Simulation summary

According to r²SCAN+rVV10, the WTl₂O₄(0001) surface in P3̄m1 (remark: may be polar) has a surface energy σ of 0.49 J m-2.

At the r²SCAN level, the NbAlSr₂O₆(3 1 1) surface in Fm3̄m (same facet, different termination) (remark: may be polar) shows a surface energy σ of 2.37 J m-2.

At the r²SCAN level, the Mo₃Ta₂Mg₂N₈(0 0 1) surface in Cmcm (remark: may be polar) shows a surface energy σ of 2.71 J m-2.

According to r²SCAN, the ThTl₂Te₃(1 0 1̄) surface in C2/m has a surface energy σ of 0.28 J m-2.

According to r²SCAN, the AlSc₈Ba₁₆Li₈Si₁₅(0 0 1) surface in P1 has a surface energy σ of 0.34 J m-2.

At the r²SCAN level, the (001) surface of TiCuAg2 in P4/nmm shows a surface energy σ of 0.99 J m-2.

According to r²SCAN+rVV10, the LiVO₄H₂(1 0 1) surface in C2 has a surface energy σ of 0.35 J m-2.

According to r²SCAN+rVV10, the (102) surface of NbIn32Sn16Te15 in P-4 (remark: perhaps lowered by a distortion) has a surface energy σ of 0.48 J m-2.

According to r²SCAN, the Ni₂CoTa(0 4 1) surface in Cmcm has a surface energy σ of 2.80 J m-2.

At the r²SCAN level, the Ga₂Ni₃Ge(0001) surface in P6̄m2 (alternative termination, non-spin-polarized) shows a surface energy σ of 1.59 J m-2.

At the r²SCAN level, the (001) surface of Ni13Pd4PtIn6N4 in P4/mmm (no spin) shows a surface energy σ of 1.29 J m-2.

At the r²SCAN level, the Ti₅Si(112̄3) surface in R32 shows a surface energy σ of 2.11 J m-2.

According to r²SCAN, the Ga₃Tl₂Li₃K₄F₁₈(112̄0) surface in P3̄m1 has a surface energy σ of 0.38 J m-2.

According to r²SCAN, the (21-1) surface of Li3CuGa2Al2Ge8N16 in P1 has a surface energy σ of 1.98 J m-2.

According to r²SCAN, the Ho₂S₃(0001) surface in R3̄c has a surface energy σ of 0.44 J m-2.

At the r²SCAN level, the WCa₃O₆(1 0 1̄) surface in P2₁/c (remark: perhaps lowered by a distortion) shows a surface energy σ of 1.23 J m-2.